{"formula": "a-SiO₂ (4.1 OH/nm²)", "case": "bis(ethylcyclopentadienyl)ruthenium adsorbed on a full inhibitor layer of (dimethylamino)dimethyl(octyl)silane (bound by SiMe2(nOct)(NMe2) + H* → SiC10H23* + C2H7N; 2.8 per nm²), less one molecule per cell,, supercell area 1.45 nm², p_gas = 10 Pa", "xc": "transition-state theory on r2SCAN+rVV10", "remark": "not checked against measurements; a better pose may have been missed; one patch of a glass that a learned potential made; the reference layer relaxed to a lower form; the slab has a lower form; with estimated vibrations", "log10 of the equilibrium fractional coverage by the intact molecule, ignoring reactions (250 °C)": -7.1}
{"formula": "amorphous HfO2 with 6.7 OH per nm²", "case": "tetrakis(dimethylamido)hafnium adsorbed on a full inhibitor layer of octylphosphonic acid (bound by OctPO3H2 + OH* → PC8H17O3* + H* + H2O; 5.0 per nm²), less one molecule per cell,, 1.19 nm² cell, gas at 10 Pa", "xc": "transition-state theory on rev-vdW-DF2//r2SCAN+rVV10", "remark": "not checked against measurements; one patch of a glass that a learned potential made; the reference layer relaxed to a lower form; with estimated vibrations", "log10 of the equilibrium fractional coverage by the intact molecule, ignoring reactions (250 °C)": -9.6}
{"formula": "clean (100) surface of TiN", "case": "Mo(CO)6 adsorbed on a full inhibitor layer of butylphosphonic acid (bound by BuPO3H2 → PC4H10O3* + ½ H2; 5.6 per nm²), supercell area 1.78 nm², p_gas = 10 Pa", "xc": "transition-state theory on r2SCAN+rVV10", "remark": "not checked against measurements; with estimated vibrations", "log10 of the equilibrium fractional coverage by the intact molecule, ignoring reactions (250 °C)": -10.3}
{"formula": "clean W(110)", "case": "(cyclopentadienyl)trimethoxohafnium adsorbed on a full inhibitor layer of butanethiol (bound by BuSH → C4H9S* + ½ H2; 6.1 per nm²), supercell area 1.48 nm², p_gas = 10 Pa", "xc": "transition-state theory on r2SCAN+rVV10", "remark": "not checked against measurements; with estimated vibrations", "log10 of the equilibrium fractional coverage by the intact molecule, ignoring reactions (250 °C)": -11.0}